GeSi2 in I-4m2 was studied in PBE0, where its theoretical lowest direct band-gap energy E_dir equals 1.805 eV. Within r²SCAN+rVV10, Cd2HfO4 in C2/m (+1.5% biaxial strain in the (001) plane) is found to have an atomic volume of 13.5 A^3/atom. hexagonal hafnium zirconium molybdenum nitride HfZrMoN3 in P-6m2, hexagonal was studied in rev-vdW-DF2, where its theoretical energy gap equals 0.00 eV. Within PET-MAD-S 1.6 (machine-learned potential), cubic intermetallic Ir7Cd in Fm-3m, cubic is found to have a frequency of the lowest Γ-point optical mode (negative values denote imaginary frequencies) of 66.78 cm-1. Within N12, monoclinic intermetallic LaScNi2Ga2 in C2/m, monoclinic is found to have a density of electronic states g(E) within roughly 0.4 eV on either side of the Fermi level of 0.798 states/eV per atom. Within r²SCAN, B2NP in P-4m2 (at 2 GPa) is found to have a volume change of -0.823 %. Within HISS, rhombohedral YCd2SbO6 in R3, rhombohedral (with the lattice vectors of YCd2BiO6) is found to have a frequency of the lowest Γ-point optical mode (negative values denote imaginary frequencies) of 85.33 cm-1. Within HSE06, Sc2Pd2CuAu in Amm2 (on the lattice of Sc2Pd2AgAu) is found to have a theoretical energy gap of 0.00 eV. Within r²SCAN+SOC, Ti4ZnC2S in P-6m2 (on the lattice of V4ZnC2S) is found to have a density of electronic states g(E) within roughly 0.2 eV on either side of the Fermi level of 0.486 states/eV per atom. Within LDA, rhombohedral barium zirconate in R-3, rhombohedral (remark: doubtful: it includes the strain energy of another functional's geometry) is found to have a formation energy from the elements of -3.52 eV/atom. Measurements on BaZrO3 (cubic, Pm-3m) find a formation enthalpy of -1769 kJ/mol, or -3.6669 eV/atom (298 K). Within SevenNet-0 (machine-learned potential), CdBeSSe in Pmn21 (+0.8% biaxial strain in the (001) plane) is found to have an atomic volume of 21.6 A^3/atom. Y4Se3SCl4 in Fmm2 was studied in HSE06+D3, where its atomic volume equals 28.7 A^3/atom.